Calculated properties

According to DFT-PBEsol, Cd substituting for Y (CdY) in BaYF5 (C2/c, No. 15) (1 of 4 replaced) has a lattice parameter a of 4.419 angstrom, a b lattice parameter of 16.03 angstrom, a c lattice constant of 5.814 angstrom, an average nearest-neighbor distance at the 8-coordinate dopant site of 2.322 angstrom and a per-atom volume change ΔV/V_0 of 0.060 %.

According to DFT-r2SCAN, the Sr2In2O5(100) surface (C2/m, No. 12) (9.6 Å thick film) has a conduction band minimum below the vacuum level of 2.33 eV.

According to DFT (LDA), the (110) surface of Cu2HgSiSe2Te2 (Fmm2) (11.8 Å film) has a mean density of states in a window of roughly ±0.2 eV centred on E_F of 0.624 states/eV per atom.

According to N12, a neutral missing Sb atom (VSb) in a sheet of MgSb2F8 (33-site supercell) has an electron work function of 7.51 eV.

At the DFT-HSE06 level, ordered ScSi1.5Ge1.5 (C2/m, No. 12) shows a volume of 17.4 Å3/atom.

According to OFR2, Mg4IrRh3 (R-3m, No. 166) has a mean density of states in a window of roughly ±0.2 eV centred on E_F of 0.718 states/eV per atom.

At the DFT-PBEsol level, K4LiCuAsSb (Cm, No. 8) shows a ΔE_f of -0.39 eV/atom.

According to r2SCAN+SOC, Li substituting for Ca (LiCa) in Ca2MgCu3Sn4 (C222, No. 21) (1 of 6 replaced) has a mean density of states in a window of roughly ±0.4 eV centred on E_F of 0.363 states/eV per atom.

According to DFT-PBEsol, ordered Ca4Mg1.5Zn1.5 (Amm2, No. 38) has a ΔE_f of -0.09 eV/atom.

According to DFT-r2SCAN, Ta8Ag (I4/mmm) has a lattice parameter a of 9.699 angstrom and a c lattice constant of 3.434 angstrom.

At the DFT-HSE06 level, a neutral Au vacancy in Pd5AuIn3 (P63/mcm) (36-atom cell) shows a mean density of states in a window of roughly ±0.4 eV centred on E_F of 0.286 states/eV per atom.

At the DFT-PBEsol level, a thin (010)-oriented layer of ordered Mg0.5Cd0.5S (thickness ~13 Å, Hg replacing the outermost Mg atoms) shows an average nearest-neighbor distance of 2.628 angstrom, a geometric thickness (center to center of the outermost atoms) of 10.85 angstrom and a distance from a substituted site to the nearest host atom in the film of 2.648 angstrom.

At the SOGGA level, CaTi2O4 (Cmcm) shows a mean density of states in a window of roughly ±0.4 eV centred on E_F of 0.419 states/eV per atom.

According to DFT-PBEsol, Bi substituting for Sn (BiSn) in ordered BaIrSn0.5Si0.5 (P4mm, No. 99) (1 of 4 replaced) has a lattice parameter a of 4.227 angstrom, a c lattice constant of 9.575 angstrom, an average nearest-neighbor distance at the 4-coordinate dopant site of 2.716 angstrom and a per-atom volume change ΔV/V_0 of 7.674 %.

According to DFT-PBEsol, Sb substituting for S (SbS) in Ga2S2Te (I4_1md, No. 109) (1 of 12 replaced) (remark: doubtful) has a net magnetic moment of the simulation cell (spin only) of 0.110 μB and a largest atomic spin magnetic moment of 0.020 μB.

At the r2SCAN+rVV10 level, Au substituting for Cu (AuCu) in stannite Cu2CdSnS4 (1 of 8 replaced) shows a calculated largest eigenvalue gap in the neighborhood of the Fermi level of 0.444 eV and a calculated gap between the highest occupied and lowest unoccupied levels of 0.444 eV. Experiment gives undoped Cu2CdSnS4 (tetragonal, I-42m) a band gap of 1.4 eV.

At the DFT-r2SCAN level, Au substituting for Zn (site 3 of 5) in Zn15In (P-6m2) (1 in 45) shows a lattice parameter a of 5.258 angstrom, a c lattice constant of 10.30 angstrom, an average nearest-neighbor distance at the 12-coordinate dopant site of 2.779 angstrom and a per-atom volume change ΔV/V_0 of 0.128 %.

At the PET-MAD-S 1.6+D3(BJ) (machine-learned potential) level, a neutral missing N atom (VN) (site 1 of 6) in YSc4InN6 (P3m1, No. 156) (36-atom supercell, elemental reference states) shows an E_f of 4.40 eV.

According to DFT (LDA), the (110) surface of Ca4YSe5 (I4/m) (13.0 Å film) (remark: doubtful: it includes the strain energy of another functional's geometry) has a surface energy per unit area of 0.80 J m⁻².

According to r2SCAN+D3(BJ)-ATM, Sc3In2Al3N8 (P2/m) has a calculated largest eigenvalue gap in the neighborhood of the Fermi level of 1.894 eV and a calculated gap between the highest occupied and lowest unoccupied levels of 1.894 eV.

According to DFT-PBEsol, the (110) surface of HoPO4 (I41/amd) (7.3 Å film) has a total magnetic moment per atom of 0.67 Bohr magnetons per atom.

According to HISS, the CoVO4(001) surface (C2/m, No. 12) (17.8 Å thick film) has a calculated band gap of 3.35 eV.

At the DFT-HSE06 level, the CsAlSe2(110) surface (Ama2, No. 40) (8.3 Å thick film) shows a calculated minimum direct band gap of 3.216 eV.

At the rev-vdW-DF2 level, PbSnCdSe3 (C2, No. 5) shows a calculated band gap of 0.00 eV.